DFT results

| Compound | Symmetry | Case | Method | Remark | Result |
|---|---|---|---|---|---|
| Y$_2$PF$_3$ | Cmmm, no. 65 | - | DFT-r2SCAN | - | longest distance from F to its first shell of neighbours 2.192 Å |
| NaMg$_4$LaP$_4$ | P2/m, no. 10 | - | DFT-PBEsol | - | mean electron effective mass 0.42 electron masses |
| AuAlCl$_4$ | C2/m, no. 12 | - | PBEsol+D3 | - | formation energy -1.21 eV per atom |
| KInCu$_2$O$_4$ | Amm2, no. 38 | - | DFT-PBEsol | - | density 5.563 g/cm³; mean distance to the nearest neighbour 1.972 Å; lattice constant a 3.831 Å; lattice constant b 3.369 Å; lattice constant c 15.96 Å; mean distance from the In site to its first shell of neighbours 2.047 Å |
| HfCoNiSi$_2$ | I$\bar{4}$m2, no. 119 | biaxially strained by -0.8% in the (001) plane | DFT-r2SCAN | - | strain normal to the (001) plane 0.736 % |
| Ti4CN3 | Pm-3m | - | DFT-PBE | - | lattice constant a 4.268 Å; density 5.243 g/cm³; mean distance to the nearest neighbour 2.134 Å |
| MgSnN2 | P-6m2 | - | PET-OMat-S (machine-learned potential) | - | shear modulus (Hill average) 62.22 GPa; Young's modulus (Hill average) 161.1 GPa; elastic constant C11 176.1 GPa; elastic constant C12 120.8 GPa; elastic constant C13 73.71 GPa; elastic constant C33 297.7 GPa |
| Gd3CSb | Pm-3m | - | LDA (VWN) | doubtful | density of states within about 0.2 eV of the Fermi level 1.036 states/eV per atom; spin polarisation near the Fermi level -42.04 % |